Computed values

CsMg4PAs2 (P4/mmm), biaxial ε_∥ = -2%, (100) plane by MACE-MPA-0 (machine-learned potential) → cell volume per atom 26.0 Å³ per atom